DFT results

formula  symmetry  system  functional  remark  result
non-crystalline In–Ga–Zn oxide with [In]:[Ga]:[Zn] = 5:1:3  -  metal atom (of those within 4 Å) whose 1s level changes most at interstitial H (charge +1)  r2SCAN ΔSCF  not checked against measurements; a learned potential made the glass; without the cell's charged background, about 0.2 eV higher per unit of positive charge; some sites aren't minima in HSE06; some sites include a lasting rearrangement of the glass  ΔEB(Zn 2p) relative to the Zn average in the defect-free film (minimum of 8 Zn sites) -0.19 eV; Zn 2p BE shift vs. the defect-free film's Zn mean (highest of 8 sites occupied by Zn) 0.29 eV
rock-salt PbSe  Fm-3m  F on Se's site  r2SCAN+rVV10  -  F–Pb nearest-neighbour bond length for charge +1 2.52 Å; Δr(F) from the lattice site, q = +1 0.75 Å
SiMe3(NMe2) adsorbed on α-quartz SiO2(0001) with 9.7 F per nm²  -  molecular adsorption, coverage 0.70 nm⁻²  r2SCAN+rVV10  not checked against measurements  E_ads (negative for stable adsorption) -0.51 eV
vacancy-compensated Mg-doped HfO2 (monoclinic, P21/c) with 6.25% Mg on cation sites and 3.12% vacancies on O sites  -  in-plane lattice fixed to the polar phase's (111) plane at 0% biaxial strain, most stable orientation of this phase, one Hf30Mg2O62 special quasirandom structure  r2SCAN meta-GGA  not checked against measurements; the monoclinic phase is strongly distorted  energy relative to the polar o-phase (Pca2_1) film 18.2 meV per formula unit
3-layer stack of α-In2Se3-type Ga2Se3 (fourfold side up) in AcBbA BaCcB CbAaC stacking  -  atomic planes listed from the bottom, A/B/C for anions and a/b/c for cations  DFT-LDA  not checked against measurements  lattice const. (fixed to the 1L value) 3.736 Å
Si at the Σ11 (332)[1-10] symmetric tilt grain boundary in fcc Al  -  one solute atom per 1.12 nm²  RPBE  the same calculation in r2SCAN missed its lab check  E_seg,min (from a bulk Al substitutional site, negative if bound) -0.24 eV
monoclinic ZrO2  -  carbon-on-oxygen substitution (CO), 3-fold Zr-coordinated O site, mean distance 2.09 Å, total magnetic moment 1 μB for q = +1 and 0 μB for q = 0, metastable configuration for q = 0  HSE06 hybrid DFT  one charge is never the lowest (negative U); such values missed their lab check  structural relaxation energy of the q = +1 state from the atomic positions of the q = 0 state 1.07 eV; Huang–Rhys factor S for relaxation in charge state +1 from the geometry of charge state 0 22; 1D effective phonon energy ħΩ, charge +1, +1/0 CCD 43 meV; structural relaxation energy of the q = 0 state from the atomic positions of the q = +1 state 1.01 eV; Huang–Rhys factor S for relaxation in charge state 0 from the geometry of charge state +1 21; 1D effective phonon energy ħΩ, charge 0, +1/0 CCD 42 meV
earliest transition state on the aqueous HF2⁻ + NH4⁺ reaction path that cleaves the Si-N bond of the silicon nitride cluster Si(OH)2F-NHSiH3  -  3 further explicit waters, etchant at 1 mol/L, its parts already together, associative path; at this point: Si-F forms  ωB97M-V/SMD//B3LYP-D4  -  Wiberg bond index of the Si–N bond to the leaving group 0.79; charge of the central Si in Knizia's intrinsic atomic orbital scheme 1.92 e; IAO charge q(N) of the leaving atom -1.20 e; WBI of the forming Si–F bond 0.18
surface reaction CO(ad) → C(ad) + O(ad) on Rh(211) with coadsorbed carbon at 5.6 atoms/nm²  -  cell cross-section 1.07 nm^2  optB88-vdW//rev-vdW-DF2  not checked against measurements; the surface itself rearranges; the layer has a lower arrangement that the search missed  reaction energy E_rxn, non-interacting separate adsorbates 1.37 eV
Ga2O3 (amorphous)  -  O atom (bonded to 3 Ga; 3.63 Å from the defect) at an O vacancy (charge +2; the missing O was bonded to 3 Ga; nearest metals Ga at 2.1 Å, Ga at 2.1 Å, Ga at 2.2 Å, Ga at 3.1 Å and Ga at 3.1 Å)  r2SCAN meta-GGA  such values missed their lab check; a learned potential made the glass  NQCC C_Q for ¹⁷O 5.17 MHz; asymmetry ηQ of the quadrupole coupling tensor 0.20
fluorinated α-Al2O3(0001), with 10.2 F per nm²  -  reaction Al* + CH3CN(g) → Al(CH3CN)* at a top Al atom (originally bonded to 3 F and 3 O), in a rebuilt form of the surface, 1.37 nm² cell  HSE06-D3(BJ)//r2SCAN+rVV10  not checked against measurements; the surface has many rebuilt forms, and lower ones may exist  energy change on ligand uptake -2.09 eV
porous organosilica glass (SiCOH) with Me/Si = 2/3 (simulation cell: Si27C18O45H54)  -  one NO molecule, most favorable site in one cell, center to nearest glass atom 2.43 Å before insertion, shortest contact after insertion 2.72 Å for O–H, no thermal motion  r2SCAN+rVV10  the glass is a bond-switching model; the search can miss sites where the gas takes an electron or reacts  guest harm. vib. freq. (highest, glass fixed) 1990 cm-1; harmonic vibrational frequency of the guest's 2nd highest mode with the glass atoms frozen 120 cm-1; harmonic vibrational frequency of the guest's 3rd highest mode with the glass atoms frozen 100 cm-1; 4th highest guest harmonic frequency in the frozen-host approximation 80 cm-1; 5th highest guest harmonic frequency in the frozen-host approximation 60 cm-1
3C-SiC  -  zinc-on-silicon substitution (ZnSi), total magnetic moment 3 μB for q = +1 and 2 μB for q = 0  HISS  this method missed its lab check  (0/+1) thermodynamic transition level above the valence band edge 0.54 eV; donor ionization energy (0/+1) 2.21 eV
Sc–N bond cleavage in ScCl2(H2O)-NHSc(OH)2(H2O) (a cluster model of ScN) by F⁻ in aqueous solution  -  plus 3 explicit H2O, etchant conc. 1 M, route beginning with attachment of the incoming group to the metal  ωB97M-V/C-PCM//B3LYP-D4  this method missed its lab check; the metal has fewer neighbors than in many solids, so may react far more easily than its film; the metal may hold too few waters; ωB97M-V's barriers on metals are below measured ones; forms with a further bridge, which can be much lower, were left out  largest free energy barrier at 25 °C measured from the reactants or any preceding minimum 75.5 kJ mol⁻¹; log10 of the Eyring rate constant per bond (s⁻¹) at 25 °C and 1 M etchant -0.4
TaF5 adsorbed on Al-terminated Al3Ta(110) precovered with 15.1 F per nm²  -  cell cross-section 1.4 nm^2  RPBE//rev-vdW-DF2  the same calculation in rev-vdW-DF2 missed its lab check on clean surfaces; the surface itself rearranges; the layer rearranges into a lower form than its reference; an adsorbed state may be short-lived; the layer has a lower arrangement that the search missed; the search may have missed a lower arrangement of the layer; may include a further rebuilding of the surface  adsorption energy (negative values indicate binding) 0.16 eV
TiO2  P42/mnm  rutile type, shear system (110)[001], other stress components held at zero  r2SCAN meta-GGA  past the first instability in r2SCAN  strain energy at 3.5% shear strain 5.1 meV per atom; strain energy at 7% shear strain 20.3 meV per atom; strain energy at 10.5% shear strain 45.4 meV per atom; strain energy at 14% shear strain 80.0 meV per atom; strain energy at 17.5% shear strain 123.1 meV per atom; strain energy at 21% shear strain 173.5 meV per atom
SiH4 on Si-terminated C54 TiSi2(111) with preadsorbed CH3 (10.3 nm⁻²)  -  cell cross-section 1.36 nm^2  rev-vdW-DF2  the surface itself rearranges; the layer has a lower arrangement that the search missed; may include a further rebuilding of the surface  Bader net charge Q_ads 0.00 e; work function shift upon adsorption -0.02 eV; largest harmonic frequency of the adsorbed species 2182 cm-1
amorphous InGaZnO4 with 6.9 OH per nm²  -  band of the O-H stretch of hydrogen-bonded OH bonded to two Zn (one mode per cell) at the reacting site after the step O-SiH3* + H2O → O-SiH2(OH)* + H2 (earlier: SiH3(NiPr2) binds at O-H and loses NiPr2 as HNiPr2), 1.2 nm² cell  DFT (PBEsol)  one small patch, and a learned potential made the glass; the product may have lower forms  mean bond length ⟨r⟩ of the stretching bonds 0.987 Å
amorphous GaZnO_x (Ga/Zn = 1/1)  -  O atom (neighbours Ga at 1.83 Å (which has 4 O), Ga at 1.94 Å (5 O), Ga at 2.00 Å (5 O)), sample 1, generated by quenching, no defect introduced, smeared by 1 eV, energy axis anchored to the peak position measured for ZnO  LAK with a full core hole on r2SCAN geometries  not checked against measurements; a learned potential made the glass  O K-edge XAS peak cross-section (1st of 3 peaks) 1.47 Mb; O K-edge absorption cross section at the 2nd of 3 peaks 0.76 Mb; O K-edge XANES intensity at the top of peak 3 of 3 (as a cross section) 0.49 Mb
hexagonal La2O3  -  nickel-on-lanthanum substitution (NiLa), charge -2, spin 1/2, about C1 symmetry, nucleus: La with 7 O at 2.37 to 2.72 Å and 1 Ni at 3.02 Å, 3.02 Å from the atom with the most spin  HSE06 hybrid DFT  hardly checked against measurements for such a metal; the isotropic part lacks core polarization  ¹³⁹La A-tensor principal component (smallest in magnitude) -4.93 MHz; lanthanum-139 principal hyperfine constant A2 (second largest in magnitude) -5.27 MHz; ¹³⁹La A-tensor principal component (largest in magnitude) -7.07 MHz
wurtzite AlN  P63mc  beryllium-zirconium pair (BeAl–ZrAl), charge +1, spin 1/2, about C1 symmetry, nucleus: Zr with 5 N at 2.02 to 2.90 Å, part of the defect, 3.79 Å from the atom with the most spin  HSE06 hybrid DFT  the sign means little, as η is near 1  ⁹¹Zr quadrupole coupling constant CQ 17.0 MHz; asymmetry of the EFG tensor 0.96
cubic Y2O3  -  copper-on-yttrium substitution (CuY), 6-fold O-coordinated Y site, mean distance 2.28 Å, total magnetic moment 2 μB for q = +2 and 1 μB for q = +1  r2SCAN meta-GGA  the same atoms are lower as another defect; the spin is unsure; one charge would lose its carrier to a band; such energies were too low in their lab check  vertical emission energy for radiative electron capture at charge state +2 4.11 eV
Ta(NMe2)5 adsorbed on bare Ta(110)  -  coverage 0.81 per nm², reacted: split into TaC8H24N4 (on Ta), C2H4N (on Ta) and 2 × H (on Ta), 1 Ta-N and 2 C-H bonds opened  vdW-DF2  the same calculation in r2SCAN+rVV10 missed its lab check; other products may be lower  reactive adsorption energy from the gas (negative if exothermic) -3.75 eV
monoclinic HfO2  -  barium-fluorine pair (Ba(Hf)–F(i)), charge -1, on the O site with 3 Hf at 2.04 to 2.14 Å, atom: Ba with 7 O at 2.41 to 2.70 Å and 1 F at 2.42 Å, part of the defect  HSE06 ΔSCF on r2SCAN geometries  such values missed their lab check, which had only other elements  Ba 3d core-level binding energy shift relative to substitutional Ba on the Hf site in charge state -2 0.48 eV
ZrN  Fm-3m  randomly placed S atoms on N sites, 12.0 per 100 lattice sites, or 24% of the N sites  DFT (PBEsol)  -  minimum S–S nearest-neighbor distance 3.01 Å; shortest S–N distance 3.14 Å; shortest S–Zr distance 2.37 Å; minimum N–N nearest-neighbor distance 3.12 Å; shortest N–Zr distance 2.12 Å; minimum Zr–Zr nearest-neighbor distance 2.85 Å
fluorine-terminated rutile SnO2(110) at 9.3 F nm⁻²  -  reaction Sn* + 4 F* + 4 iPrOH(g) → Sn vacancy + Sn(OiPr)4(g) + 4 HF(g) at a top Sn atom (originally bonded to 5 O and 1 F), 1.29 nm^2 surface supercell  RPBE//r2SCAN+rVV10  r2SCAN+rVV10 missed its lab check on which materials etch; sensitive to the slab's thickness  energy change of the overall reaction per etched atom 4.26 eV
amorphous In-Zn oxide (In:Zn = 2:1)  -  O atom (bonded to 3 In; 3.57 Å from the defect) at an O vacancy holding two H (charge +2; as one H on metal and a hydroxyl; the missing O was bonded to 4 In; nearest metals In at 1.9 Å, In at 2.0 Å, In at 2.4 Å, In at 2.6 Å and In at 3.3 Å)  r2SCAN meta-GGA  such values missed their lab check; a learned potential made the glass; includes a lasting rearrangement of the glass  NQCC C_Q for ¹⁷O 4.36 MHz; asymmetry ηQ of the quadrupole coupling tensor 0.21
Ga7AlAs8  F-43m  fluorine interstitial (F(i)), ordered alloy  r2SCAN with HSE06 band edges  a lower state may be missing; spin-orbit coupling matters here, and is left out; a charge may not be stable  (-1/+1) thermodynamic transition level above the valence band edge 0.09 eV; (-1/+1) thermodynamic transition level below the conduction band edge 1.40 eV
amorphous HfO2 film on a monolayer of WSe2  -  O atom (bonded to 1 H at 0.97 Å and 3 Hf at 2.10 to 2.67 Å; bonded to the added H; 2.7 Å into the amorphous HfO2 from the interface) at interstitial H (charge +1; 1.7 Å into the amorphous HfO2 from the interface) in a stack  PBEsol ΔSCF on HSE06+D3(BJ) geometries  atoms' shifts narrowly missed their lab check; one small model of the interface; includes a wider rearrangement of the stack  ΔBE(O 1s) vs. the interior mean of defect-free amorphous HfO2 1.68 eV; O 1s binding energy shift due to initial-state effects, relative to the line averaged over the interior of the amorphous HfO2 before the defect is introduced 1.01 eV; core-hole screening part of the oxygen 1s XPS peak shift from the mean position inside the defect-free amorphous HfO2 layer 0.67 eV
non-crystalline In–Ga–Zn oxide with [In]:[Ga]:[Zn] = 10:1:1  -  O atom (bonded to 4 In; 3.79 Å from the defect) at interstitial H (charge -1; as a hydroxyl; nearest metals Ga at 2.4 Å, In at 2.6 Å, In at 2.7 Å, In at 2.7 Å and In at 3.2 Å)  r2SCAN meta-GGA  not checked against measurements; a learned potential made the glass; metals trap two of the electrons, and in HSE06 such forms are almost never as stable as charge +1; includes a lasting rearrangement of the glass; without the cell's charged background, about 0.2 eV higher per unit of positive charge; with the core hole its sign may differ  O 1s XPS binding energy shift (initial-state approximation) referenced to the mean of all O sites in the defect-free film 0.16 eV; O 1s binding energy shift in the initial-state approximation, relative to the same atom without the defect 0.17 eV
scission by HF(aq) with H3PO4(aq) of the Si–N bond in the Si(NH2)3-NHSiH3 cluster model of SiN_x  -  with 3 extra water molecules treated explicitly, 1 mol L⁻¹ preassembled etchant, via an associative pathway  LC-ωPBE-D3(BJ)/SMD//B3LYP-D4  this method missed its lab check  Gibbs energy at 25 °C of the fifth transition state, in which the silicon–nitrogen bond breaks, measured from the separate reactants -85.0 kJ mol⁻¹
zinc blende InP  F-43m  ruthenium-on-indium substitution (RuIn), energetically preferred configuration in each charge state  r2SCAN meta-GGA  -  relaxation volume in charge state 0 -17.1 Å³; minimum dE_f/dε over defect orientations for biaxial tensile strain in the (001) plane, charge state 0 33 meV/%; maximum dE_f/dε over defect orientations for biaxial tensile strain in the (001) plane, charge state 0 82 meV/%; dE_f/dε for uniaxial stress ∥ [110] (ε > 0 in tension, q = 0, min. over orientations) -12 meV/%; rate of change of the formation energy with uniaxial-stress tensile strain along [110], q = 0, highest value over orientations 45 meV/%